Simulation summary

[HSE06 ΔSCF on r2SCAN+rVV10 geometries] dehydrated a-SiO₂ surface carrying free OH groups (1.4 per nm²) alongside strained, exposed Si atoms, Si atom (bonded to 2 H and 2 N) of intact adsorbed SiH2(NEt2)2, adsorption density 0.69 nm⁻² (remark: not checked against measurements; one small patch, and a learned potential made the glass; the surface is metastable, as it has a lower form; at best metastable, as a reacted form is lower): Si 2p3/2 chemical shift relative to Si bonded to 2 H and 2 N in gaseous bis(diethylamino)silane = 1.40 eV